Computed values

| Compound | Space group | Theory | Volumetric mass density [g/cm^3] | Energy above the convex hull of competing phases [meV atom⁻¹] | Atomization energy per atom [eV per atom] |
|---|---|---|---|---|---|
| FeKI₄ | I222 | r²SCAN+rVV10 | 3.90 | 11 | 2.72 |
| Cu₃SbI₆ | P31m | r²SCAN+rVV10 | 5.48 | 30 | 2.62 |